DFT results

## PtNi2 (space group Cmcm), (001) surface, 9.2 Å film
PBEsol results
magnetization M: 0.60 Bohr magnetons per atom

## tetragonal ScMnS2 (space group P4/mmm, No. 123)
LDA results
magnetization M: 0.92 Bohr magnetons per atom

## orthorhombic MnFeAl2 (space group Cmcm, No. 63), (1 1 0) face, 4.1 Å thick film
HSE06 results
magnetization M: 1.58 Bohr magnetons per atom

## Fe6Ga2Al (space group C2/m), (100) surface, 3.9 Å film
PBEsol results
remark: doubtful: the cells may differ in a second way, such as a distortion that only some of them made, so their differences needn't come from the stated change
magnetization M: 1.55 Bohr magnetons per atom

## rhombohedral CoPdNi2 (space group R3m, No. 160)
HSE06 results
magnetization M: 0.95 Bohr magnetons per atom

## Mn2AgAl3 (space group P4/mmm), (110) surface, 7.8 Å film
HSE06 results
magnetization M: 1.17 Bohr magnetons per atom

## trigonal Co2NiAl3 (space group P3m1, No. 156), (11-20) face, 8.1 Å thick film
PBEsol results
magnetization M: 0.43 Bohr magnetons per atom

## trigonal U2SbN2 (space group P-3m1, No. 164)
LDA results
magnetization M: 0.53 Bohr magnetons per atom

## trigonal Rb2NaMnH6 (space group P-3m1, No. 164), (11-20) face, 5.9 Å thick film
PBEsol results
magnetization M: 0.20 Bohr magnetons per atom

## rhombohedral La2CoCuO6 (space group R-3, No. 148)
BEEF-vdW results
magnetization M: 0.20 Bohr magnetons per atom

## tetragonal NpNi2Ge2 (space group I4/mmm, No. 139), (1 0 0) face, 4.0 Å thick film
PBEsol+SOC results
remark: not the ground state
magnetization M: 0.70 Bohr magnetons per atom

## IrF4 (space group Fdd2), (010) surface, 9.5 Å film
HSE06 results
magnetization M: 0.40 Bohr magnetons per atom

## rhombohedral FePtPdNi (space group R3m, No. 160)
r²SCAN results
magnetization M: 1.14 Bohr magnetons per atom

## Mn4Fe3NiGe4 (space group Imm2)
HSE06 results
magnetization M: 1.75 Bohr magnetons per atom

## Mg2TiAu3 (space group P4/mmm), (110) surface, 8.9 Å film
PBEsol results
magnetization M: 0.13 Bohr magnetons per atom

## orthorhombic NbCo6Al5 (space group Cmmm, No. 65)
r²SCAN results
magnetization M: 0.22 Bohr magnetons per atom

## tetragonal MgFeO2 (space group P4/mmm, No. 123)
LAK results
magnetization M: 1.00 Bohr magnetons per atom

## Ba, slab model of the (0001) surface, approximately 14 Å thick, with Eu on the outermost Ba sites
PBEsol+SOC results
magnetization M: 3.66 Bohr magnetons per atom

## hexagonal ScCoGe (space group P-62m, No. 189), (10-10) face, 5.5 Å thick film
PBEsol results
magnetization M: 0.16 Bohr magnetons per atom

## rhombohedral MoBiF6 (space group R-3, No. 148), (10-10) face, 4.9 Å thick film
HSE06 results
magnetization M: 0.38 Bohr magnetons per atom

## hexagonal EuPdP (space group P63/mmc, No. 194), (11-20) face, 6.2 Å thick film
HSE12 results
magnetization M: 2.16 Bohr magnetons per atom

## tetragonal Ta3WMn2 (space group P4/mmm, No. 123), (1 0 1) face, 11.7 Å thick film
LDA results
remark: doubtful: the result may owe much to the strain of another method's geometry
magnetization M: 0.28 Bohr magnetons per atom

## WMo2Co2 (space group I4mm), (110) surface, 4.4 Å film
mBEEF results
magnetization M: 0.32 Bohr magnetons per atom

## rhombohedral LuY2FeCo8 (space group R3m, No. 160)
N12 results
magnetization M: 0.90 Bohr magnetons per atom